Calculated properties

r²SCAN predicts that TaN [P-6m2] (WC-type structure, in biaxial tension in (11-20), equal strains in the plane, free along its normal) has a lowest phonon frequency at 10% biaxial strain (small-supercell wavevectors, translational modes excluded, negative if imaginary) of 2.26 THz.

r²SCAN gives Si2W [I4/mmm] (C11b-type, [110] tensile loading, transverse and shear stresses relaxed) (remark: past the first instability in r2SCAN) a lowest normal-mode frequency of a small supercell at tensile strain ε = 12.5% (centre-of-mass translations omitted, negative for an unstable mode) of -2.53 THz, a lowest normal-mode frequency of a small supercell at tensile strain ε = 15% (centre-of-mass translations omitted, negative for an unstable mode) of -4.15 THz and a lowest normal-mode frequency of a small supercell at tensile strain ε = 17.5% (centre-of-mass translations omitted, negative for an unstable mode) of -5.14 THz.

r²SCAN gives MoSi2 [I4/mmm] (C11b-type, stress-relaxed (110)[1-11] shear, constant hydrostatic P = 4 GPa, stress and strain referenced to the unsheared crystal at P) a lowest phonon frequency at 21% shear strain (small-supercell wavevectors, translational modes excluded, negative if imaginary) of 1.68 THz.

r²SCAN gives Ir [Fm-3m] (under (001)[100] shear, all other stress components relaxed) (remark: past the first instability in r2SCAN) a lowest phonon frequency at 12.2% shear strain (small-supercell wavevectors, translational modes excluded, negative if imaginary) of -0.93 THz.

r²SCAN gives Ta [Im-3m] (in uniaxial strain normal to (111), lateral lattice held) a lowest normal-mode frequency of a small supercell at tensile strain ε = 21% (centre-of-mass translations omitted, negative for an unstable mode) of 0.86 THz and a lowest normal-mode frequency of a small supercell at tensile strain ε = 24% (centre-of-mass translations omitted, negative for an unstable mode) of 0.07 THz.

GGA-PBEsol gives Fe [Im-3m] (tensile axis ∥ [111], all other σ_ij = 0) a lowest normal-mode frequency of a small supercell at tensile strain ε = 15% (centre-of-mass translations omitted, negative for an unstable mode) of 4.03 THz and a lowest normal-mode frequency of a small supercell at tensile strain ε = 22.5% (centre-of-mass translations omitted, negative for an unstable mode) of 3.20 THz.

r²SCAN predicts that Ru [P6_3/mmc] (tensile axis ∥ [2-1-10], all other σ_ij = 0) has a lowest normal-mode frequency of a small supercell at tensile strain ε = 10% (centre-of-mass translations omitted, negative for an unstable mode) of 1.45 THz.

r²SCAN gives Al [Fm-3m] (under (110)[001] shear, all other stress components relaxed) a lowest phonon frequency at 17.5% shear strain (small-supercell wavevectors, translational modes excluded, negative if imaginary) of 2.07 THz.

r²SCAN gives CoSi2 [Fm-3m] (C1 fluorite lattice, fully relaxed shear along [110] on the (001) plane) a lowest phonon frequency at 10.5% shear strain (small-supercell wavevectors, translational modes excluded, negative if imaginary) of 0.81 THz.

r²SCAN gives Mo [Im-3m] (under equibiaxial tensile strain in the (100) plane, relaxed along the normal) a lowest phonon frequency at 8% biaxial strain (small-supercell wavevectors, translational modes excluded, negative if imaginary) of 2.49 THz.

r²SCAN predicts that Si [Fd-3m] (under uniaxial strain perpendicular to (110), in-plane lattice parameters fixed) has a lowest normal-mode frequency of a small supercell at tensile strain ε = 21% (centre-of-mass translations omitted, negative for an unstable mode) of 4.08 THz.

r²SCAN predicts that MgO [Fm-3m] (under (001)[100] shear, all other stress components relaxed) has a lowest phonon frequency at 21% shear strain (small-supercell wavevectors, translational modes excluded, negative if imaginary) of 3.83 THz.

r²SCAN predicts that AlRu [Pm-3m] (under (112)[-1-11] shear, all other stress components relaxed) has a lowest phonon frequency at 14% shear strain (small-supercell wavevectors, translational modes excluded, negative if imaginary) of 2.38 THz and a lowest phonon frequency at 21% shear strain (small-supercell wavevectors, translational modes excluded, negative if imaginary) of 0.60 THz.

r²SCAN predicts that AlN [P6_3mc] (hexagonal wurtzite, shear plane (11-20), shear direction [0001], cell otherwise free to deform) (remark: past the first instability in r2SCAN) has a lowest phonon frequency at 28% shear strain (small-supercell wavevectors, translational modes excluded, negative if imaginary) of 2.98 THz.

r²SCAN gives SiO2 [P3121] (α-quartz structure, in biaxial tension in (11-20), equal strains in the plane, free along its normal) a lowest phonon frequency at 14% biaxial strain (small-supercell wavevectors, translational modes excluded, negative if imaginary) of 2.21 THz, a lowest phonon frequency at 22% biaxial strain (small-supercell wavevectors, translational modes excluded, negative if imaginary) of 2.88 THz and a lowest phonon frequency at 24% biaxial strain (small-supercell wavevectors, translational modes excluded, negative if imaginary) of 2.97 THz.

r²SCAN predicts that ZnO [P63mc] (wurtzite structure, in shear on (11-22) along [-1-123], other stresses relaxed) has a lowest phonon frequency at 21% shear strain (small-supercell wavevectors, translational modes excluded, negative if imaginary) of 1.60 THz.